Computed values

We ran DFT-LDA on the (110) facet of Rh3Cu4 [I4/mmm, no. 139] (3.8 Å slab) (remark: doubtful: it includes the strain energy of another functional's geometry) and found that its specific surface energy is 2.7 J m-2.

We ran PBEsol+D3(BJ) on a neutral P vacancy in Al3PAs2 [C2] (48-atom cell) (remark: doubtful: the moment doesn't fit the electron count, so bands are partly filled on this k-mesh) and found that its total magnetic moment per cell is 0.751 μ_B and its highest spin moment of any atom is 0.032 μ_B.

We ran GGA-PBEsol on Ir substituting for Ru in Sc4RuZnGa2 [R-3m] (1 in 4) and found that its energy of substitution is -0.8 eV.

We ran r²SCAN on Ru on the Ta site (RuTa) in barium metatantalate (BaTa2O6) [P-31m, no. 162] (25% Ru doping) and found that its total magnetic moment per cell is 3 μ_B and its highest spin moment of any atom is 2.103 μ_B.

When Pt on the Rh site (PtRh) (site 2 of 2) in Ru3Rh2Co7 [P3m1, no. 156] (12.5% Pt doping) is calculated with AM05, the DOS within ~0.4 eV of EF is 1.180 states/eV per atom, the spin polarisation near the Fermi level is -11.87 %, the total magnetic moment per cell is 42.27 μ_B and the highest spin moment of any atom is 1.711 μ_B.

We ran MACE-MPA-0 (machine-learned potential) on the (010) facet of Sr3Au2Ga4 [C2/m, no. 12] (6.7 Å slab) and found that its specific surface energy is 0.7 J m-2.

When Y2Cu3Al2 [C2/m, no. 12] is calculated with DFT-LDA, the enthalpy of formation is -0.3 eV/atom.

We ran optB86b-vdW on a neutral vacancy on the Ca sublattice (VCa) (site 2 of 4) in Ca7Sn2GeN2 [Cmmm, no. 65] (24-atom supercell, referenced to the pure elements) (remark: doubtful: it includes the strain energy of another functional's geometry) and found that its defect formation energy is 2.7 eV.